Calculated properties

[r²SCAN] In3Ga2As3Sb2 [R3m], (11-20) surface, 4.3 Å film: computed minimum vertical band gap = 1.809 eV
[PBEsol] (110) CsCl-type NiBe surface, 3.7 Å film: electronic DOS in a window of about ±0.2 eV centered on the Fermi energy = 0.394 states/eV per atom
[vdW-DF2] Mn2SSe [No. 156] (remark: not the ground state): mean magnitude of the group velocity on the Fermi surface = 1.623 10⁵ m/s, maximum spin magnetic moment on a single atom = 4.635 μB
[PBEsol] Sn2TiZrBa4O12 [No. 139]: mixing enthalpy with respect to P4/mmm Ba2TiSnO6 and P4/mmm Ba2ZrSnO6 = -2.371 meV/atom
[PBEsol] (010) W2VCN2 surface [No. 38], 5.7 Å film: avg. NN distance rNN = 2.043 Å, film thickness measured between the outermost atomic centers = 4.159 Å, smallest interatomic separation = 1.963 Å
[LDA] Al6P2AsSb3 [Pmm2], neutral Al vacancy (site 1 of 6), 24-atom cell, from the pure elements (remark: doubtful: it includes the strain energy of another functional's geometry): defect formation energy = 4.47 eV
[r²SCAN] tantalum niobium carbide TaNbC [No. 156], hafnium-on-niobium substitution (Hf_Nb), 1 in 9: electronic DOS in a window of about ±0.4 eV centered on the Fermi energy = 0.340 states/eV per atom
[LDA] Ga6Te2Se3S, 2D sheet (remark: doubtful: it includes the strain energy of another functional's geometry): alloy formation energy referenced to the corresponding Ga3TeSe2 and Ga3TeS2 sheets = 0.994 meV/atom
[r²SCAN] (110) rock salt YN surface, 5.1 Å film: avg. NN distance rNN = 2.369 Å, film thickness measured between the outermost atomic centers = 3.275 Å, smallest interatomic separation = 2.355 Å
[PBEsol] Cd-Pb compound CdPb [No. 166], (11-20) face, 8.5 Å film: surface energy = 0.48 J m-2
[PBEsol] SiO2, (001)-oriented film, about 9 Å thick, with Se for the outermost O: computed bandgap energy = 2.38 eV
[PBEsol+D3] MgGeN2 [R3m], neutral Ge-on-Mg antisite, 28-atom cell, from the pure elements (remark: doubtful: it includes the strain energy of another functional's geometry): defect formation energy = 2.04 eV
[PBEsol] barium strontium bismuth antimonide Ba2Sr2BiSb [No. 44]: ρ_calc = 5.413 g/cm³, avg. NN distance rNN = 3.459 Å, lattice constant a = 5.079 Å, lattice constant b = 5.155 Å, cell length c = 18.29 Å, average distance between Ba and its 5 nearest neighbours = 3.611 Å
[PBEsol] tantalum nickel silicide TaNiSi [No. 216], (110) face, 6.0 Å film: electronic DOS in a window of about ±0.2 eV centered on the Fermi energy = 0.639 states/eV per atom
[PBE] CuAlSSe [Cc]: electron effective mass = 0.16 mₑ
[SCC-DFTB (tight binding)] (111) 3C-Ag surface, 9.6 Å film: electronic DOS in a window of about ±0.2 eV centered on the Fermi energy = 0.358 states/eV per atom